Computed values

crystal & space group & case & theory & remark & result \\
\hline
SiMe3(OEt) adsorbed on bare β-Mo2N(001) & - & coverage 0.69 per nm², intact & vdW-DF2 & the surface is metastable, as it has a lower form & shortest interfacial O-Mo bond, adsorbate O to substrate Mo 2.52 Å \\
a-Si$_3$N$_4$ with 4.3 NH$_2$/nm² and 4.3 NH/nm² & - & reaction N-[C2H6ClSi]* + Hf(NMe2)4 → N-Hf(NMe2)3* + [C2H6ClSi]NMe2 (Hf(NMe2)4 = tetrakis(dimethylamido)hafnium) at a full inhibitor layer of dichlorodimethylsilane (bound by SiMe2Cl2 + H* → SiC2H6Cl* + HCl; 2.6 per nm²), 1.16 nm² cell, gas at 10 Pa & transition-state theory on HSE06-D3(BJ)//r2SCAN+rVV10 & not checked against measurements; from a constrained structure, not a true saddle; its edge-sharing tetrahedra may be unusually reactive; one patch of a glass that a learned potential made; the slab has a lower form; with estimated vibrations & log10[k(250 °C)/s⁻¹] for the adsorbed precursor state reacting -38.8 \\
clean (0001) surface of ruthenium & - & reaction Ru(C6H6)(chd) → Ru(chd)* + C6H6* (Ru(C6H6)(chd) = (benzene)(1,3-cyclohexadiene)ruthenium) at a full inhibitor layer of butanethiol (bound by BuSH → C4H9S* + ½ H2; 5.7 per nm²), 1.57 nm² cell, gas at 10 Pa & transition-state theory on r2SCAN+rVV10 & not checked against measurements; a surface atom is drawn up, over an unknown barrier; from a constrained structure, not a true saddle; the top may be a constrained point on the way into the layer; with estimated vibrations & log₁₀ of the Arrhenius prefactor for the surface reaction starting from the adsorbed state, in s⁻¹, at 250 °C 12.9; log10[k(250 °C)/s⁻¹] for the adsorbed precursor state reacting -56.1 \\
the reaction Al(N(CH3)2)* → Al* + N(CH3)2* on W(110) & - & - & RPBE//rev-vdW-DF2 & - & reaction barrier measured from the adsorbed reactant 0.53 eV \\
gaseous Sn(SiMe3)Cl3 & - & name: trichloro(trimethylsilyl)tin & ωB97X-D3(BJ) & - & Hirshfeld charge of the tin atom 0.41 e; Hirshfeld charge on the trimethylsilyl ligand 0.22 e; Hirshfeld net atomic charge on each chlorine -0.21 e \\
F_Al in Al(111) (site depth 4.7 Å) & - & F relaxes off the site & BEEF-vdW on rescaled rev-vdW-DF2 geometries & the same calculation in rev-vdW-DF2 missed its lab check on pure metals & F_Al defect formation energy with chemical potentials fixed by gas-phase HF minus ½ H$_2$ for F and the elemental solid for Al 0.36 eV \\
amorphous InGaZnO4 of low density (4.75 g/cm³) & - & In atom (bonded to 6 O at 2.06 to 2.36 Å), defect-free, quenched sample 3 & DFT-r2SCAN & such values missed their lab check, which had only other elements; a learned potential made the glass & ¹¹⁵In quadrupolar coupling constant C_Q -201 MHz; EFG asymmetry parameter η 0.77 \\
OH(ads) on Mo(110) & - & 1.12 nm² cell & rev-vdW-DF2 & at best metastable in rev-vdW-DF2 & integral formation energy per adsorbate at 15.2 nm⁻², H$_2$O(g)/H$_2$(g) references -1.09 eV \\
amorphous HfO2 between Ti3AlC(001) electrodes & - & O atom (bonded to 2 Hf at 2.00 to 2.05 Å and 1 Ti at 2.02 Å; 2.0 Å into the amorphous HfO2 from the electrode's outer plane) in a stack & r2SCAN ΔSCF & atoms' shifts narrowly missed their lab check; one small model of the interface; the stack's own moments are left out; the oxide's binding energies are probably too high & O 1s binding energy relative to the Fermi level, calibrated to one measured line 530.87 eV \\
substitutional hydrogen on an oxygen site, H_O, in amorphous indium gallium zinc oxide (In:Ga:Zn = 3:2:1) & - & mean over sites & r2SCAN + transition-state theory & a learned potential made the glass; not checked against measurements; in r2SCAN it would probably ionise first at some sites & log10(rate/s⁻¹) at T = 100 °C, hydroxyl formation from H bound to metal, lowest-barrier hop, defect charge +1 -2.5; log10(rate/s⁻¹) at T = 250 °C, hydroxyl formation from H bound to metal, lowest-barrier hop, defect charge +1 2.0; log10(rate/s⁻¹) at T = 400 °C, hydroxyl formation from H bound to metal, lowest-barrier hop, defect charge +1 4.5 \\
Cl adatom on Hf/N-terminated HfN(100) & - & - & rev-vdW-DF2 & the program warned about an electronic state & nearest-neighbour Cl_ads–Hf_surf distance 2.46 Å \\
amorphous SiO2 with 4.1 OH per nm² & - & reaction [C2H3O2]* + Ru(dmpd)2 → dmpd* + [C2H3O2]Ru(dmpd) (Ru(dmpd)2 = bis(2,4-dimethylpentadienyl)ruthenium) at a full inhibitor layer of acetic acid (bound by AcOH + OH* → C2H3O2* + H2O; 3.4 per nm²), 1.45 nm² cell, gas at 10 Pa & transition-state theory on HSE06-D3(BJ)//r2SCAN+rVV10 & not checked against measurements; a higher saddle may lie on the way; from a constrained structure, not a true saddle; one patch of a glass that a learned potential made; the by-product is still bonded; the slab has a lower form; with estimated vibrations & log10 of the site-normalised net rate (s⁻¹) at 150 °C, parallel reactions not considered -39.0; log10 of the site-normalised net rate (s⁻¹) at 250 °C, parallel reactions not considered -31.8; log10 of the site-normalised net rate (s⁻¹) at 350 °C, parallel reactions not considered -27.0 \\
H-passivated Si$_{0.5}$Ge$_{0.5}$(100)-2×1 surface with one H atom per dimer atom & - & gain peak (mostly the antisymmetric C-H stretch of CH3 bonded to N; the lower in wavenumber of 2 such) in the infrared difference spectrum (after less before, reacting groups only, field normal to the surface, 20 cm-1 line width) of the step Si-H* + Hf(NMe2)4 → Si-Hf(NMe2)3* + HNMe2, 1.2 nm² cell & r2SCAN+rVV10 & not checked against measurements; this method's intensities are noisy on Si and Ge, and weak ones by twofold or more; one random arrangement of the alloy; the product may have lower forms & IR intensity increase ΔI per cell, as one line of the same peak height 100 km/mol \\
dissociative (e,2e) ionization of gas-phase Li(OH) to OH⁺ and neutral Li & - & - & PBE0-D3(BJ)//ωB97X-D3(BJ) & not checked against measurements & 0 K thermochemical threshold energy 17.05 eV \\
(100) surface of α-PbO2-type (Pbcn) TiO2 & - & bare, lowest termination found & r2SCAN+rVV10 & not checked against measurements & surface energy 1.73 J/m² \\
GaN & - & $\mathrm{N_{Ga}}$, net spin 0 μB at charge +2 and 1 μB at charge +1, in a metastable form at charge +1 & r2SCAN + one-dimensional multiphonon theory with HSE06 coupling & other routes probably dominate; such values missed their lab check badly, and real capture can be far faster & direct multiphonon electron capture cross-section at 300 K, charge state +2 1.8e-18 cm² \\
the reaction Al(iPr-amd)I* → Al(iPr-amd)* + I* on Al/Co-terminated CoAl(110) & - & iPr-amd: N,N'-diisopropylacetamidinate & harmonic transition-state theory on rev-vdW-DF2 & this method missed its lab check on barriers & log₁₀(k_−1/s⁻¹), reverse step, per site with θ = 1 for each reacting adsorbate, T = 300 °C 8.4 \\
gas-phase ion-pair formation e⁻ + Ga(C5Me5)Me → Ga(C5Me5)⁺ + CH3⁻ + e⁻ & - & - & PBE0-D3(BJ)//ωB97X-D3(BJ) & not checked against measurements; a structure keeps a stray imaginary mode & 0 K thermochemical threshold energy 7.51 eV \\
elementary step MoF$_6$(ads) + H(ads) → MoF$_5$(ads) + HF(ads) on the Si-terminated (110) surface of Mo$_3$Si & - & - & harmonic transition-state theory on rev-vdW-DF2 & this method missed its lab check on barriers & log10 k$_{fwd}$ (s⁻¹ per site, unit coverages) at 200 °C -2.1; log10 k$_{fwd}$ (s⁻¹ per site, unit coverages) at 300 °C 0.5; log10 k$_{fwd}$ (s⁻¹ per site, unit coverages) at 400 °C 2.4; log₁₀(k_−1/s⁻¹), reverse step, per site with θ = 1 for each reacting adsorbate, T = 300 °C -1.2 \\
monoclinic HfO2 & P21/c & C on O's site next to Nb on Hf's site, charge +2, at a 3-fold site of O, C1 symmetry, local vibrational mode: the only one, mainly a stretch of O-C & HSE06 at r2SCAN's lattice & its lab check passed, but had no case like this & ν$_{harm}$ 1014 cm⁻¹ \\
amorphous Al2O3 with 7.2 OH per nm² & - & dimethylbis(methylcyclopentadienyl)hafnium adsorbed, 2.22 nm² cell, gas at 10 Pa & transition-state theory on HSE06-D3(BJ)//r2SCAN+rVV10 & not checked against measurements; includes a surface proton's move; one patch of a glass that a learned potential made; the slab has a lower form & log₁₀ of the equilibrium fractional surface coverage of the undissociated molecule at 250 °C, reactions excluded -3.2 \\
reaction Rh(acac)(cod)* → Rh(cod)* + acac* on Rh(211) & - & acac: acetylacetonate, cod: 1,5-cyclooctadiene & optB88-vdW//rev-vdW-DF2 & this method puts whole depositions too far uphill & Δ$_r$E for separately adsorbed species -1.24 eV \\
amorphous Ta2O5 with 4.7 OH per nm² & - & reaction O-H* + Ru(EtCp)2 → O-Ru(EtCp)* + EtCpH (Ru(EtCp)2 = bis(ethylcyclopentadienyl)ruthenium) at a full inhibitor layer of (dimethylamino)trimethylsilane (bound by SiMe3(NMe2) + H* → SiC3H9* + C2H7N; 3.9 per nm²), 1.27 nm² cell & ωB97M-V//r2SCAN+rVV10 & not checked against measurements; crowded by its periodic images; from a constrained structure, not a true saddle; one patch of a glass that a learned potential made; the slab has a lower form & energy barrier with respect to the adsorbed state 6.91 eV \\
tetragonal Al$_3$Zr & I4/mmm & random vacancies on the Zr sublattice, D023 structure, 2.9 per 100 lattice sites, or 12% of the Zr sites & r2SCAN on PBEsol geometries & - & density of states at the Fermi level 0.26 states/(eV atom) \\